{"compound": "gaseous AuCl3", "system": "name: gold trichloride", "method": "ωB97X-D3(BJ)", "shortest Au-Cl distance (center to ligand) [Å]": 2.208, "longest Au-Cl distance (center to ligand) [Å]": 2.236, "smallest Cl-Au-Cl angle [degrees]": 95, "largest Cl-Au-Cl angle [degrees]": 169}